DFT results

* InAl4P2As3 (space group I-4m2), neutral P-on-Al antisite (site 2 of 2), 30-atom cell, from the pure elements: DFT (PBEsol) defect formation energy 2.71 eV